gas-phase ligand exchange W((CH3)3CN)2(N(CH3)2)2 + AlH3 → WH((CH3)3CN)2(N(CH3)2) + AlH2(N(CH3)2) by r2SCAN-D4//ωB97X-D3(BJ) (remark: not checked against measurements) -> enthalpy of reaction at 298 K -34.6 kJ/mol
the gas-phase oxidative addition NbHCp2 + H2 → NbH3Cp2 by PW6B95-D3(BJ)//ωB97X-D3(BJ) (remark: the same calculation in ωB97M-V missed its lab check on transition metals' reaction enthalpies) -> enthalpy of reaction at 298 K -88.7 kJ/mol
gas-phase ligand-transfer reaction leading from Ti(CH3)Cl3 + Al(N(CH3)2)3 to Ti(N(CH3)2)(CH3)Cl2 + Al(N(CH3)2)2Cl by PBE0-D3(BJ)//ωB97X-D3(BJ) (remark: not checked against measurements) -> enthalpy of reaction at 298 K -36.1 kJ/mol
homogeneous gas-phase protolytic reaction between Ti(CH3)Cl3 and H2O2 producing Ti(OOH)Cl3 and CH4 by r2SCAN-D4//ωB97X-D3(BJ) (remark: the same calculation in ωB97M-V missed its lab check on transition metals' reaction enthalpies) -> enthalpy of reaction at 298 K -184.0 kJ/mol
homogeneous gas-phase protolytic reaction between MoCl5 and CH3CH2OH producing Mo(CH3CH2O)Cl4 and HCl by CCSD(T)//ωB97X-D3(BJ) (remark: the same calculation in ωB97M-V missed its lab check on transition metals' reaction enthalpies) -> enthalpy of reaction at 298 K -54.7 kJ/mol
gas-phase ligand exchange Ir(hfac)(CO)2 + AlCl3 → IrCl(CO)2 + Al(hfac)Cl2, hfac: hexafluoroacetylacetonate by PBE0-D3(BJ)//ωB97X-D3(BJ) (remark: not checked against measurements) -> enthalpy of reaction at 298 K -24.8 kJ/mol
F + In(CH3)3 → HF + In(CH2)(CH3)2 (abstraction, gas phase) by CCSD(T)//ωB97X-D3(BJ) -> enthalpy of reaction at 298 K -148.8 kJ/mol
gas-phase addition Mo((CH3)3CN)2(N(CH3)2)2 + BH3 → MoH(BH2NC(CH3)3)((CH3)3CN)(N(CH3)2)2 by PW6B95-D3(BJ)//ωB97X-D3(BJ) (remark: not checked against measurements; a species has a lower, rearranged form) -> enthalpy of reaction at 298 K -95.6 kJ/mol
gas-phase reaction CH3CH2NH2 → C2H5 + NH2 by r2SCAN+rVV10//PBE0-D3(BJ) (remark: not checked against measurements) -> reaction enthalpy at 298 K 323.8 kJ/mol
homogeneous gas-phase protolytic reaction between Hf(CH3O)(OH)3 and H2O producing Hf(OH)4 and CH3OH by CCSD(T)//ωB97X-D3(BJ) (remark: the same calculation in ωB97M-V missed its lab check on transition metals' reaction enthalpies) -> enthalpy of reaction at 298 K 10.9 kJ/mol
ligand redistribution MoH3Cl(g) + AlH3(g) → MoH4(g) + AlH2Cl(g) by ωB97M-V//ωB97X-D3(BJ) (remark: not checked against measurements) -> enthalpy of reaction at 298 K -6.1 kJ/mol, ΔG of reaction at 100 °C and 1 bar -5.0 kJ/mol, ΔG of reaction at 200 °C and 1 bar -4.7 kJ/mol, ΔG of reaction at 300 °C and 1 bar -4.3 kJ/mol, ΔG of reaction at 400 °C and 1 bar -3.9 kJ/mol
homogeneous gas-phase protolytic reaction between SiH(CH3)(OH)2 and H2O producing SiH(OH)3 and CH4 by CCSD(T)//ωB97X-D3(BJ) -> enthalpy of reaction at 298 K -115.2 kJ/mol
the gas-phase ligand exchange MoOCl4 + In(CH3)3 → MoO(CH3)Cl3 + In(CH3)2Cl by r2SCAN-D4//ωB97X-D3(BJ) (remark: not checked against measurements) -> enthalpy of reaction at 298 K -67.7 kJ/mol
homogeneous gas-phase protolytic reaction between GeCl3OH and H2O producing GeCl2(OH)2 and HCl by ωB97M-V//ωB97X-D3(BJ) -> enthalpy of reaction at 298 K 23.0 kJ/mol, ΔG of reaction at 100 °C and 1 bar 23.8 kJ/mol, ΔG of reaction at 200 °C and 1 bar 23.9 kJ/mol, ΔG of reaction at 300 °C and 1 bar 23.8 kJ/mol, ΔG of reaction at 400 °C and 1 bar 23.6 kJ/mol
F + SiH2Cl2 → HF + SiHCl2 (abstraction, gas phase) by ωB97M-V//ωB97X-D3(BJ) -> enthalpy of reaction at 298 K -174.7 kJ/mol, ΔG of reaction at 100 °C and 1 bar -184.0 kJ/mol, ΔG of reaction at 200 °C and 1 bar -186.4 kJ/mol, ΔG of reaction at 300 °C and 1 bar -188.9 kJ/mol, ΔG of reaction at 400 °C and 1 bar -191.2 kJ/mol
gas-phase abstraction Si(CH3)3(N(CH3)2) + Br → Si(CH3)3(N(CH2)(CH3)) + HBr by r2SCAN-D4//ωB97X-D3(BJ) -> enthalpy of reaction at 298 K -4.4 kJ/mol
homogeneous gas-phase protolytic reaction between GeCl(OH)3 and H2O producing Ge(OH)4 and HCl by ωB97M-V//ωB97X-D3(BJ) -> enthalpy of reaction at 298 K 24.1 kJ/mol, ΔG of reaction at 100 °C and 1 bar 31.6 kJ/mol, ΔG of reaction at 200 °C and 1 bar 33.4 kJ/mol, ΔG of reaction at 300 °C and 1 bar 35.0 kJ/mol, ΔG of reaction at 400 °C and 1 bar 36.6 kJ/mol
gas-phase abstraction from Pt(CH3)2(CO)2 by OH to form Pt(CH2)(CH3)(CO)2 and H2O by PW6B95-D3(BJ)//ωB97X-D3(BJ) (remark: the same calculation in ωB97M-V missed its lab check on transition metals' reaction enthalpies) -> enthalpy of reaction at 298 K -81.8 kJ/mol
gas-phase silylation Ir(acac)3 + SiH4 → Ir(SiH3)(acac)2 + Hacac, Hacac: acetylacetone (enol), acac: acetylacetonate by PW6B95-D3(BJ)//ωB97X-D3(BJ) (remark: not checked against measurements) -> enthalpy of reaction at 298 K 1.4 kJ/mol
homogeneous gas-phase protolytic reaction between RhH2Cl and H2 producing RhH3 and HCl by r2SCAN-D4//ωB97X-D3(BJ) (remark: the same calculation in ωB97M-V missed its lab check on transition metals' reaction enthalpies) -> enthalpy of reaction at 298 K 30.3 kJ/mol
ligand redistribution WBr5(g) + Al(CH3)3(g) → W(CH3)Br4(g) + Al(CH3)2Br(g) by r2SCAN-D4//ωB97X-D3(BJ) (remark: not checked against measurements; strong spin-orbit coupling is left out) -> enthalpy of reaction at 298 K -69.1 kJ/mol
gas-phase ligand exchange Ti(N(CH3)2)2Cl2 + AlH3 → TiH(N(CH3)2)2Cl + AlH2Cl by r2SCAN-D4//ωB97X-D3(BJ) (remark: not checked against measurements) -> enthalpy of reaction at 298 K 34.7 kJ/mol
homogeneous gas-phase protolytic reaction between Al(CH3)3 and CH3CH2OH producing Al(CH3CH2O)(CH3)2 and CH4 by PBE0-D3(BJ)//ωB97X-D3(BJ) -> enthalpy of reaction at 298 K -140.6 kJ/mol
homogeneous gas-phase protolytic reaction between ScBr3 and CH3CH2OH producing Sc(CH3CH2O)Br2 and HBr by r2SCAN-D4//ωB97X-D3(BJ) (remark: the same calculation in ωB97M-V missed its lab check on transition metals' reaction enthalpies) -> enthalpy of reaction at 298 K 7.0 kJ/mol